Computed values

V_O complex with 2 N replacing 2 neighboring O, near the a-SiO2/a-InGaZnO4 interface, z = 1.6 Å into amorphous SiO2, with z = 0 at interface 1 by TASK (remark: one site in one model; includes a wider rearrangement of the stack; the same calculation in HSE06 missed its lab check) → transition level above valence band of amorphous InGaZnO4 (+3/+1) 1.04 eV, transition level above valence band of amorphous InGaZnO4 (+1/0) 1.36 eV